- Ni2Pd3Cu4 (C2/m): DFT (r2SCAN) cell volume per atom 12.5 Å^3/atom
- rhombohedral Ag3Al4 (R3m, #160): DFT (r2SCAN) λ_dip (reflectance) 610 nm, minimum reflectance of the dip 80 %
- orthorhombic RuSb (Pnma, #62): DFT (r2SCAN) Ru 4d projected DOS at the Fermi level (states/eV per Ru atom) 1.47, Sb 5s projected DOS at the Fermi level (states/eV per Sb atom) 0.052, Sb 5p projected DOS at the Fermi level (states/eV per Sb atom) 0.29
- orthorhombic NbFeIr (Imma, #74): DFT (r2SCAN) C11 372 GPa, C12 136 GPa, C13 193 GPa, C22 434 GPa, C23 156 GPa, C33 369 GPa
- trigonal RbNiInBr6 (P312, #149): hybrid DFT (HSE06) largest sphere-integrated Ni moment magnitude 1.66 Bohr magnetons
- spinel ZnCr2S4: DFT (r2SCAN) K/G 2.04, compressional wave velocity 6.34 km/s, transverse elastic wave velocity v_t 3.45 km/s, mean sound speed 3.85 km/s, Debye temperature (Θ_D) 439 K, glass limit of κ_lat 1.1 W/(m·K)
- tetragonal Pd2PtBi (P4/mmm, #123): DFT (r2SCAN) ⟨q_Bader⟩(Pd) -0.14 e, ⟨q_Bader⟩(Pt) -0.53 e, ⟨q_Bader⟩(Bi) 0.80 e
- monoclinic La6IrPd2 (P21/c, #14): DFT (r2SCAN) ⟨q_Bader⟩(La) 0.94 e, ⟨q_Bader⟩(Ir) -2.02 e, ⟨q_Bader⟩(Pd) -1.82 e
- K4InBr4Cl (I4/m): r2SCAN+rVV10 barycentre of the filled part of the Br 4p band referenced to the valence band edge E_v -2.19 eV, per-atom electron population of the occupied Cl(3p) states 5.7, barycentre of the filled part of the Cl 3p band referenced to the valence band edge E_v -2.58 eV
- ScAgZn4 (F-43m): DFT (r2SCAN) average QTAIM atomic volume of Sc 11.9 Å³, average QTAIM atomic volume of Ag 20.2 Å³, average QTAIM atomic volume of Zn 15.7 Å³
- Ni3Zn4 (P63/m): DFT (r2SCAN) (remark: metallic, and in good metals electrons carry most of the heat) K/G 2.56, compressional wave velocity 5.15 km/s, transverse elastic wave velocity v_t 2.61 km/s, mean sound speed 2.92 km/s, Debye temperature (Θ_D) 381 K, glass limit of κ_lat 1.1 W/(m·K)
- La4Pd5Au2 (P2/m): DFT (r2SCAN) ε_2 at 3 eV excluding the intraband (Drude) term 13, ε_2 at 5 eV excluding the intraband (Drude) term 8.5
- orthorhombic Mg5RhAu6 (Immm, #71): DFT (r2SCAN) CIELAB lightness L* 87, a* (CIELAB colour) -1, CIELAB b* 0.00, CIELAB chroma C* 1
- tetragonal Ca2Ir3PdSn4 (P-4m2, #115), 193Ir Mössbauer resonance: DFT (r2SCAN) mean IS (vs. metallic Ir) 0.12 mm/s
- tetragonal Rb2PaI2Cl4 (I4/mmm, #139): r2SCAN+rVV10 conduction-band density-of-states effective mass 17 m_e, N_C (300 K) 1.8e+21 cm^-3, spacing of the two lowest conduction bands in the spin channel of the CBM 0.09 eV, hole density-of-states effective mass 23 m_e, valence-band effective DOS at room temperature 2.7e+21 cm^-3, spacing between the uppermost valence band and the next one of like spin 2.27 eV
- rhombohedral ZrVMn4 (R3m, #160): DFT (r2SCAN) R(450 nm) 53 %, R(550 nm) 56 %, R(633 nm) 58 %, R(650 nm) 57 %
- tetragonal TaVIr2 (P4/mmm, #123): DFT (r2SCAN) D(E_F) 0.59 per eV per atom
- Ta2O3(TeO3)2 (P21/c): DFT (r2SCAN) bulk modulus B_0 53 GPa
- orthorhombic TiNbO4 (Cmmm, #65): r2SCAN+U ε_2 at 3 eV excluding the intraband (Drude) term 0.01, ε_2 at 5 eV excluding the intraband (Drude) term 7.8
- Ti9C2O4 (P-3c1): DFT (r2SCAN) per-atom electron population of the occupied Ti(3d) states 2.8, occupied Ti 3d band centre relative to E_F -2.35 eV, per-atom electron population of the occupied C(2p) states 3.3, occupied C 2p band centre relative to E_F -3.94 eV, per-atom electron population of the occupied O(2p) states 4.9, occupied O 2p band centre relative to E_F -7.41 eV
- rhombohedral Li4Ho3TmS8 (R-3m, #166): r2SCAN shifted to the HSE06 gap long-wavelength limit of the optical refractive index n_∞ 2.32, optical dielectric constant 5.40, index of refraction at 589 nm 2.44, long-wavelength refractive-index anisotropy 0.096, Δn at 589 nm 0.118, constringence 15
- orthorhombic Mg5CuAu6 (Immm, #71): DFT (r2SCAN) R(450 nm) 80 %, R(550 nm) 84 %, R(633 nm) 83 %, R(650 nm) 82 %
- orthorhombic CsBeCrS3 (Cmcm, #63): DFT (r2SCAN) E_form -1.24 eV/atom
- CaTcIrSi2 (I-4m2): DFT (r2SCAN) Tc quadrupolar coupling constant C_Q (absolute value) 31.6 MHz, highest ν_NQR(Tc) 5.27 MHz, Si-site V_zz -2.55 ×10²¹ V/m², silicon electric field gradient (EFG) asymmetry parameter 0.93